Calculated properties

* SrBrCl in P-62m: PET-OMAD, quasi-harmonic to first order (on a structure that the potential relaxed and DFT didn't) αL (directional avg., 300 K, ML potential) 28.0 ×10⁻⁶ K⁻¹, thermodynamic Grüneisen parameter at 300 K computed with a machine-learned interatomic potential 2.09, linear thermal expansion coefficient along the a axis at 300 K from a machine-learning potential 23.8 ×10⁻⁶ K⁻¹, αb (300 K, MLIP) 23.8 ×10⁻⁶ K⁻¹, coefficient of linear thermal expansion parallel to c at 300 K (machine learning force field) 36.3 ×10⁻⁶ K⁻¹
* Hf2BeSiTe in P-6m2: DFT (r2SCAN) ρ_calc 9.76 g/cm^3, energy above the convex hull of competing phases 10 meV/atom, E_coh 5.45 eV per atom, electronic DOS g(EF) 0.20 per eV per atom
* CaZnAs4 in F222: DFT (r2SCAN) calculated band gap 1.04 eV
* TeCl6 in R-3: r2SCAN+D4 calculated minimum direct band gap 1.66 eV
* rock-salt LuSe in Fm-3m: DFT (PBEsol) temperature coefficient of the phonon-limited resistivity at 300 K 0.34 % per K
* NaLi2BrCl2 in Cmc21: DFT (r2SCAN) optical dielectric constant 2.39, frequency of the lowest-lying optic mode at the zone centre 59 cm-1, ω_max(Γ) with LO–TO splitting 419 cm-1, mean infrared-active phonon frequency 156 cm-1
* Bi2GeSe4 in R-3m: derived from perturbation theory for the dielectric response (r2SCAN) maximum refractive index n over all polarization directions 4.67, average Born effective charge of Ge 5.14 e
* SnF2 in Pbcn: r2SCAN+rVV10 net spin moment 0.00 μB per atom
* TiNF in Imma: hybrid DFT (HSE06) cell volume per atom 12.6 Å^3/atom
* CaCuI3 in C2/m: r2SCAN+rVV10 cell volume per atom 34.8 Å^3/atom
* LuInTe in P4/nmm: r2SCAN+rVV10 cell volume per atom 26.6 Å^3/atom
* La2CoCuI in Amm2: DFT (r2SCAN) E_f -0.60 eV per atom
* NbO2(ClO2) in C2: r2SCAN+rVV10 ρ_calc 3.59 g/cm^3, energy above the convex hull of competing phases 222 meV/atom, E_coh 4.79 eV per atom
* HfO(C4O4) in P4/m: r2SCAN+rVV10 ρ_calc 3.55 g/cm^3, energy above the convex hull of competing phases 379 meV/atom, E_coh 6.58 eV per atom
* HgCdGeTe4 in I-4: r2SCAN+rVV10 E_f -0.22 eV per atom
* TaH2 (tantalum dihydride) in Fm-3m: DFT (r2SCAN) ρ_calc 13.25 g/cm^3, energy above the convex hull of competing phases 46 meV/atom, E_coh 4.30 eV per atom, electronic DOS g(EF) 0.35 per eV per atom